First-principles data

We ran DFT-PBEsol on CrPt₆Al intermetallic (P4/mmm) (using the CrPt₆In cell parameters) and found that its average nearest-neighbor distance is 2.770 Å and its mean distance d_avg of the 12 nearest atoms from the Al site is 2.784 Å.